DFT results

Compound & Case & Functional & Remark & QTAIM charge of the molecule [e] & Guest molecule bond length [Å] & Maximum host-atom displacement [Å] & Distortion energy of the glass matrix [eV] \\
\hline
amorphous SiO2 & one N2 molecule, at one cell's bottleneck, in a ring of 9 Si and 9 O atoms, centred 2.23 Å from the nearest atom of the undisturbed glass, closest contact N to O 2.60 Å, at the transition state & r2SCAN+rVV10 & a learned potential made the glass & -0.01 & 1.112 & 0.37 & 0.40 \\